| Crystal | Case | Method | Remark | Result |
|---|---|---|---|---|
| amorphous HfO2 with 6.7 F per nm² | C atom (bonded to 3 H and Ga; C-Ga 1.94 Å) of intact adsorbed GaMe3, coverage 0.84 per nm² | HSE06 ΔSCF on r²SCAN+rVV10 geometries | not checked against measurements; one small patch, and a learned potential made the glass; the surface is metastable, as it has a lower form | core-level C 1s binding-energy shift (relative to C bonded to 3 H and Ga in gaseous GaMe3) -0.81 eV |
| OH-terminated α-cristobalite SiO2(101) bearing 4.9 single Si–OH groups per square nanometer | C atom (in C10H26HfN3; bonded to 3 H and C; one of 5 alike) of the adsorbed product of the step O-Hf(NEt2)3* → O-Hf(NHEt)(NEt2)2* + CH2=CH2 (earlier: Hf(NEt2)4 binds at O-H and loses NEt2 as HNEt2), θ = 0.61 nm⁻² | r²SCAN ΔSCF on r²SCAN+rVV10 geometries | not checked against measurements; the product may have lower forms | core-level C 1s binding-energy shift (relative to C bonded to 3 H and C in gaseous Hf(NEt2)4) -0.08 eV |
| hydroxyl-terminated α-Al2O3(0001) at a bridging OH coverage of 15.3 nm⁻² | C atom (in a molecule with no bond to the surface; bonded to 2 H, N and C) of intact adsorbed BuNH2, θ = 0.73 nm⁻² | r²SCAN ΔSCF on r²SCAN+rVV10 geometries | not checked against measurements | core-level C 1s binding-energy shift (relative to C bonded to 2 H, N and C in gaseous BuNH2) -0.89 eV; initial-state part of the C 1s shift (relative to C bonded to 2 H, N and C in gaseous BuNH2) 0.03 eV; final-state (screening) part of the C 1s shift (relative to C bonded to 2 H, N and C in gaseous BuNH2) -0.92 eV |
| clean (-111) face of ZrO2 in the monoclinic phase | C atom (bonded to 3 H and N; one of 6 alike) of intact adsorbed SiH(NMe2)3, θ = 0.75 nm⁻² | HSE06 ΔSCF on r²SCAN+rVV10 geometries | not checked against measurements | core-level C 1s binding-energy shift (relative to C bonded to 3 H and N in gaseous SiH(NMe2)3) -0.55 eV |
| clean Ru(0001) | C atom (in C2H6N; bonded to 3 H and N; one of 4 alike) of the adsorbed product of the step Ti(NMe2)3* → Ti(NMe2)2* + NMe2* (earlier: Ti(NMe2)4 dissociates at its bond to NMe2), θ = 0.99 nm⁻² | r²SCAN ΔSCF on r²SCAN+rVV10 geometries | not checked against measurements; the product may have lower forms | core-level C 1s binding-energy shift (relative to C bonded to 3 H and N in gaseous Ti(NMe2)4, a mean over 8 such atoms, after adding the adsorbate-free surface's work function) -0.41 eV; initial-state part of the C 1s shift (relative to C bonded to 3 H and N in gaseous Ti(NMe2)4, a mean over 8 such atoms, after adding the adsorbate-free surface's work function) 2.01 eV; final-state (screening) part of the C 1s shift (relative to C bonded to 3 H and N in gaseous Ti(NMe2)4, a mean over 8 such atoms, after adding the adsorbate-free surface's work function) -2.42 eV |